First-principles data

Task: estimate the r2SCAN meta-GGA result for the (21-30) HfTi2 surface (space group No. 191).
Answer: workfunction 3.98 eV

Q: What does r2SCAN meta-GGA give for the (015) surface of Nb2MnB4 (space group Immm)?
A: The workfunction is 4.72 eV.

Q: What does r2SCAN meta-GGA give for the (001) TcNi2B2 surface (space group No. 59) (without spin polarization)?
A: The workfunction is 4.39 eV.

Task: estimate the r2SCAN meta-GGA result for the (110) surface of MoMnC (space group P2/m).
Answer: workfunction 3.90 eV

Q: What does GGA-PBEsol give for the (001) α-molybdenum disilicide surface (space group No. 139)?
A: The workfunction is 4.49 eV.
Experiment gives MoSi2 (I4/mmm) a work function of 4.5 eV (approximate mid-value of reported values).

Q: What does r2SCAN meta-GGA give for the (0001) surface of NaTi3N4 (space group R-3m)?
A: The workfunction is 2.63 eV.

Q: What does r2SCAN meta-GGA give for the (010) TaPtCu surface (space group No. 40)?
A: The workfunction is 4.89 eV.

Q: What does r²SCAN+rVV10 give for the (11-23) surface of GaSnSb (space group P63/mmc)?
A: The workfunction is 4.35 eV.